Calculated properties

Q: What does HSE06-D3(BJ)//r2SCAN+rVV10 give for the reaction Hf* + 4 F* + iPrOH(g) → Hf vacancy + HfF3(OiPr)(g) + HF(g) at a top Hf atom (originally bonded to 6 F) on (100) surface of HfF4 (1.52 nm² surface cell) (remark: r2SCAN+rVV10 missed its lab check on which materials etch)?
A: The overall reaction energy per removed atom is 3.50 eV.

Task: estimate the ωB97M-V//r2SCAN+rVV10 result for the reaction Sn* + 4 F* + 3 Al(CH3)3(g) → Sn vacancy + SnF(CH3)3(g) + 3 AlF(CH3)2(g) at a top Sn atom (originally bonded to 6 F) on (001) surface of SnF4 (1.65 nm² surface cell) (remark: r2SCAN+rVV10 missed its lab check on which materials etch).
Answer: overall reaction energy per removed atom -0.21 eV

Q: What does ωB97M-V//r2SCAN+rVV10 give for the etch reaction HfF4(s) + 3 CF3COOH(g) → HfF(CF3COO)3(g) + 3 HF(g) of solid HfF4 (space group C2/c) (remark: only r2SCAN+rVV10 has a lab check's verdict)?
A: The overall reaction energy per removed atom is 3.15 eV.

Q: What does rev-vdW-DF2//r2SCAN+rVV10 give for the reaction Hf* + 4 Cl* + 2 THF(g) → Hf vacancy + HfCl4(THF)2(g) at a top Hf atom (originally bonded to 4 O and 3 Cl) on chlorinated m-HfO2(-111) with 9.2 Cl/nm² (1.31 nm² surface cell) (remark: not checked against measurements; includes the strain of a crowded layer; may include a rearrangement of the surface)?
A: The overall reaction energy per removed atom is -0.86 eV.

Q: What does ωB97M-V//r2SCAN+rVV10 give for the reaction Al* + 3 F* + 2 HNMe2(g) → Al vacancy + AlF(NMe2)2(g) + 2 HF(g) at a top Al atom (originally bonded to 3 O and 3 F) on fluorinated α-Al2O3(0001), with 15.3 F per nm² (1.37 nm² cell) (remark: r2SCAN+rVV10 missed its lab check on which materials etch)?
A: The overall reaction energy per removed atom is 6.62 eV.

Task: estimate the r2SCAN+rVV10 result for the reaction Zn* + 2 F* + Sn(acac)2(g) → Zn vacancy + ZnF(acac)(g) + SnF(acac)(g) at a top Zn atom (originally bonded to 4 F and 1 O) on fluorinated (10-10) facet of wurtzite-phase ZnO carrying 11.9 F per square nanometre (1.34 nm² surface cell) (remark: this method missed its lab check on which materials etch; the surface is metastable, as it has a lower form).
Answer: overall reaction energy per removed atom 1.99 eV

Task: estimate the ωB97M-V//r2SCAN+rVV10 result for the etch reaction NiCl2(s) + CH3CN(g) → NiCl2(CH3CN)(g) of bulk NiCl2 (space group R-3m) (remark: only r2SCAN+rVV10 has a lab check's verdict).
Answer: overall reaction energy per removed atom 1.70 eV

Task: estimate the HSE06-D3(BJ)//r2SCAN+rVV10 result for the reaction Al* + 3 F* + 2 NMe3(g) → AlF3(NMe3)2(g) at the added Al atom (originally bonded to 5 F) on α-AlF3(01-12) with one extra AlF3 formula unit (1.92 nm² surface cell) (remark: not checked against measurements).
Answer: overall reaction energy per removed atom 0.26 eV